{"compound": "tetragonal MnPt8", "space_group": "I4/mmm", "method": "PBEsol", "remark": "without LO-TO splitting", "highest-frequency Γ mode without LO–TO splitting [cm⁻¹]": 212}
{"compound": "cubic BaAg5", "space_group": "F-43m", "method": "HSE06", "incompressibility [GPa]": 51}
{"compound": "Ti2SiC", "space_group": "P4/mmm", "method": "r2SCAN", "remark": "doubtful: the cell and its end members may not have kept one structure", "mixing enthalpy with respect to Fm-3m TiC and Fm-3m TiSi [meV per atom]": 446.5}
{"compound": "RbKMgH4", "space_group": "I4mm", "method": "r2SCAN+D3(BJ)", "calculated VBM–CBM gap [eV]": 4.0}